Simulation summary

As measured, Li2Te (fluorite, Fm-3m) at ambient pressure has a = 6.5 Å (X-ray diffraction) and a density of 3.39 g/cm³ (X-ray). Calculations on antifluorite Li2Te (at 2 GPa) with r2SCAN yield an a-axis length of 6.362 Å, a crystal density of 3.649 g/cm^3, a ⟨dNN⟩ of 2.755 Å, a shortest bond length from Li to its first coordination sphere of 2.755 Å, a first-shell Li bond distance (max.) of 2.755 Å and a volume change of -6.212 %.
Calculations on Lu2Ge2O5 (P-3m1) (at 1.5 GPa) with r2SCAN yield an atomic volume of 13.9 Å3/atom.
Calculations on ordered Cs2Na0.5Li0.5SbCl6 (I4/mmm) (under uniaxial strain of -1% in the [001] direction) with RPBE yield a theoretical lowest direct band-gap energy E_dir of 1.220 eV.
With EAM (force field), we obtain for ordered W0.6Mo0.4 (C2/m) (+0.8% isotropic strain within the (001) plane) an atomic volume of 16.0 Å3/atom.
Calculations on Li4Nb3Mn3Te2O16 (Cm) (under uniaxial strain of -2.4% in the [010] direction) with PBE (remark: not the ground state) yield a theoretical bandgap energy of 0.00 eV.
With PET-OMAD-S (machine-learned potential), we obtain for In4GaAlN6 (P3m1) a frequency of the lowest Γ-point optical mode (negative values denote imaginary frequencies) of 49.07 cm⁻¹.
Calculations on Re3Mn3In2C2 (Pmmm) with WC (remark: not the ground state; doubtful: it includes the strain energy of another functional's geometry) yield an energy relative to the ordered P4mm structure of -22.77 meV atom⁻¹.
With GFN1-xTB (tight binding), we obtain for ordered Si0.125Ge0.875 (P-43m) (-1.5% isotropic strain within the (001) plane) an atomic volume of 23.7 Å3/atom.